DFT results

When As4 Be1 Pb2 Zn1 (I-42m, #121) (on the lattice of BeZnSn2As4) is calculated with r2SCAN, the electronic DOS in a window of about ±0.2 eV centered on the Fermi energy is 0.049 states/eV per atom.
We ran r2SCAN on C5 Hf1 Si3 Ta1 (Cm, #8) (on the lattice of TaTiSi3C5) and found that its electronic DOS in a window of about ±0.2 eV centered on the Fermi energy is 0.183 states/eV per atom.
When Ba2FePbO6 (Fm-3m) (at 12 GPa) is calculated with TM (remark: not the ground state), the electronic DOS in a window of about ±0.2 eV centered on the Fermi energy is 0.181 states/eV per atom, the spin polarization near the Fermi level is -49.50 % and the maximum spin magnetic moment on a single atom is 2.775 Bohr magnetons.
When MgMnRhPt (F-43m) is calculated with r2SCAN, the electronic DOS in a window of about ±0.2 eV centered on the Fermi energy is 0.336 states/eV per atom, the average Fermi velocity is 6.522 10⁵ m/s, the spin polarization near the Fermi level is 2.28 %, the G_VRH is 74.92 GPa, the modulus of elasticity (Hill average) is 193.3 GPa and the elastic stiffness constant C11 is 221.1 GPa.
We ran WC on C2 Ga1 Hg1 Mn4 (P-6m2, #187) (no spin) and found that its electronic DOS in a window of about ±0.2 eV centered on the Fermi energy is 1.400 states/eV per atom.
We ran r2SCAN on rock-salt ZrN (Fm-3m) (+1.5% shear strain between [001] and [110]) and found that its electronic DOS in a window of about ±0.2 eV centered on the Fermi energy is 0.323 states/eV per atom, its average Fermi velocity is 10.42 10⁵ m/s, its strain-induced change in total energy is 0.928 meV per atom and its shearing stress is 1.725 GPa.
We ran PBEsol on Pb2Cd2SeTe3 (I4/mmm) and found that its electronic DOS in a window of about ±0.2 eV centered on the Fermi energy is 0.269 states/eV per atom.
When PtNO2F6 (Cmmm) (-1.6% uniaxial strain along [010]) is calculated with LDA, the electronic DOS in a window of about ±0.2 eV centered on the Fermi energy is 0.726 states/eV per atom, the spin polarization near the Fermi level is -56.05 % and the maximum spin magnetic moment on a single atom is 0.419 Bohr magnetons.
When In2B3N4As (Imm2) is calculated with TASK, the electronic DOS in a window of about ±0.2 eV centered on the Fermi energy is 0.183 states/eV per atom.
We ran LDA+SOC on Fe2 Mg1 Mn1 N1 (P4/mmm, #123) and found that its electronic DOS in a window of about ±0.2 eV centered on the Fermi energy is 0.969 states/eV per atom, its maximum spin magnetic moment on a single atom is 1.402 Bohr magnetons and its magnitude of the largest atomic orbital magnetic moment is 0.037 Bohr magnetons.
When Ga2 La1 (P6/mmm, #191) (+2% uniaxial strain along [1-100], other dimensions held) is calculated with PBEsol, the electronic DOS in a window of about ±0.2 eV centered on the Fermi energy is 0.564 states/eV per atom, the average Fermi velocity is 4.460 10⁵ m/s, the strain-induced change in total energy is 4.646 meV per atom and the tension-positive uniaxial stress is 3.182 GPa.
We ran MS2 on Cu2 Nb1 (I4/mmm, #139) (on the lattice of MoCu2) and found that its electronic DOS in a window of about ±0.2 eV centered on the Fermi energy is 0.616 states/eV per atom and its average Fermi velocity is 6.265 10⁵ m/s.
We ran optB88-vdW on Ga2 Ir2 Sc1 Sr1 (P-3m1, #164) and found that its electronic DOS in a window of about ±0.2 eV centered on the Fermi energy is 0.341 states/eV per atom.
When HgAg4As2 (R-3m) is calculated with PBEsol, the electronic DOS in a window of about ±0.2 eV centered on the Fermi energy is 0.292 states/eV per atom.
When NbS (niobium monosulfide) (P-6m2, #187) (+1% biaxial strain in the (10-10) plane) is calculated with HSE06, the electronic DOS in a window of about ±0.2 eV centered on the Fermi energy is 0.521 states/eV per atom, the average Fermi velocity is 6.787 10⁵ m/s, the strain-induced change in total energy is 3.561 meV per atom and the half-trace of the in-plane stress tensor (compression negative) is 3.789 GPa.
When Ir8Si (I4/mmm) (on the lattice of Ni8Si) is calculated with HSE06, the electronic DOS in a window of about ±0.2 eV centered on the Fermi energy is 0.660 states/eV per atom.
We ran r2SCAN on Ba1 Ir1 La2 (R-3m, #166) (-1% biaxial strain in the (0001) plane) and found that its electronic DOS in a window of about ±0.2 eV centered on the Fermi energy is 0.886 states/eV per atom, its average Fermi velocity is 3.119 10⁵ m/s, its strain-induced change in total energy is 1.702 meV per atom and its half-trace of the in-plane stress tensor (compression negative) is -0.623 GPa.
When LiAg4 (Immm) is calculated with HSE06, the electronic DOS in a window of about ±0.2 eV centered on the Fermi energy is 0.224 states/eV per atom.
When Mo1 N1 Ta1 (P4/nmm, #129) (-2% uniaxial strain along [001]) is calculated with vdW-DF3-opt2, the electronic DOS in a window of about ±0.2 eV centered on the Fermi energy is 0.283 states/eV per atom.
We ran PBEsol on Al5 Cu4 (P-1, #2) and found that its electronic DOS in a window of about ±0.2 eV centered on the Fermi energy is 0.300 states/eV per atom.
We ran HSE12 on Al5 Ir1 Ni3 Pt1 (P4mm, #99) (+2.4% biaxial strain in the (001) plane) and found that its electronic DOS in a window of about ±0.2 eV centered on the Fermi energy is 0.183 states/eV per atom.
We ran HSE06 on Pd1 Si1 Ti1 (P6_3mc, #186) and found that its electronic DOS in a window of about ±0.2 eV centered on the Fermi energy is 0.274 states/eV per atom, its G_VRH is 73.78 GPa, its modulus of elasticity (Hill average) is 192.5 GPa, its energy relative to the Pnma phase is 126.9 meV per atom, its ν (Hill average) is 0.305 and its longitudinal wave velocity of the polycrystalline aggregate is 6.256 km s⁻¹.
We ran HSE06 on Zr2GaB (R-3m) (-0.5% biaxial strain in the (11-20) plane) and found that its electronic DOS in a window of about ±0.2 eV centered on the Fermi energy is 0.369 states/eV per atom and its average Fermi velocity is 5.577 10⁵ m/s.
We ran LDA on Ba5 Mg1 (P4/mmm, #123) and found that its electronic DOS in a window of about ±0.2 eV centered on the Fermi energy is 1.679 states/eV per atom.